Simulation summary

CuAl31As31At (R3m); r2SCANh; density: 3.88 g/cm^3; formation energy with respect to competing phases: 29 meV per atom
monoclinic Fr3SbTe3 (C2/c); r2SCAN+D4; density: 5.67 g/cm^3; formation energy with respect to competing phases: -59 meV per atom
rhombohedral Al2Sc2C3 (R-3m); r2SCAN meta-GGA; formation energy from the elements: -0.60 eV atom⁻¹
Ba3Re2O9 (R-3m); r2SCAN meta-GGA; bulk modulus: 111 GPa
rhombohedral Ag3DyTe3(10-11) surface (R-3); band alignment (HSE06, as a correction to r2SCAN+rVV10) (remark: a learned potential puts a cut that couldn't be used 0.06 J/m² lower; 4f levels left out); minimum band offset relative to GaAs (HSE06): -0.07 eV; VBO for holes coming from GaAs (HSE06, most stable face): -0.07 eV; conduction-band discontinuity with respect to GaAs (HSE06 hybrid functional, lowest-energy surface): 0.36 eV
monoclinic MgCuAgSiTe4 (Pc); r2SCAN+rVV10; formation energy from the elements: -0.31 eV atom⁻¹
rhombohedral Mg45Ca3N32 (R3); r2SCANh; mean atomic volume: 12.5 Å^3/atom
orthorhombic GaTi4Ge (Pmma); r2SCAN meta-GGA; density: 5.86 g/cm^3; formation energy with respect to competing phases: 29 meV per atom; atomization energy per atom: 4.78 eV atom⁻¹; electronic density of states at the Fermi level N(EF): 0.81 per eV per atom
trigonal Pd3Ca4C12 (P-3m1); r2SCAN meta-GGA; formation energy from the elements: -0.23 eV atom⁻¹
hexagonal ThY2KSb2Te2 (P63/mmc); r2SCAN+rVV10; bulk modulus: 47 GPa
monoclinic Al3GaCa2O8 (Pm); r2SCAN meta-GGA; density: 4.03 g/cm^3; formation energy with respect to competing phases: 8 meV per atom; atomization energy per atom: 6.00 eV atom⁻¹
ZrTa2SnC2 (R-3m); r2SCAN meta-GGA; mean atomic volume: 15.3 Å^3/atom